[r2SCAN meta-GGA] famatinite-type Cu3SbSe4: density of states within about 0.2 eV of the Fermi level = 0.256 states/eV per atom
[SG4] Mo6W (C2/m, no. 12), ε_biax = -0.8% in the (001) plane: density of states within about 0.2 eV of the Fermi level = 0.609 states/eV per atom